Calculated properties

| Crystal | Space group | Theory | Computed band gap [eV] |
|---|---|---|---|
| ordered CsBa0.25Ca0.75F3 | Im-3m | DFT-HSE06 | 8.59 |